Calculated properties

At the LAK on r2SCAN geometries level, an O atom (neighbours Ga at 1.77 Å (which has 4 O), Ga at 1.85 Å (4 O), Zn at 2.01 Å (4 O); 3.07 Å from the defect) at an O vacancy holding one H (charge +1; as H on metal; the missing O was bonded to 2 Ga and 1 Zn; nearest metals Ga at 1.8 Å, Zn at 1.8 Å, Ga at 2.9 Å, Zn at 3.8 Å and Ga at 3.9 Å) in amorphous InGaZnO$_4$ (a-InGaZnO$_4$) (remark: such values missed their lab check; a learned potential made the glass) shows a ¹⁷O C_Q of 4.69 MHz and a quadrupolar asymmetry parameter η$_Q$ of 0.35.
At the HSE06 on r2SCAN geometries level, an O atom (bonded to 1 Ga and 2 Zn at 1.84 to 1.93 Å) (the lower in coupling of 2 such) in amorphous phase of In-Ga-Zn-O with 1:1:2 cation stoichiometry (defect-free quenched configuration #5) (remark: such values missed their lab check; a learned potential made the glass) shows a ¹⁷O C_Q of 4.44 MHz.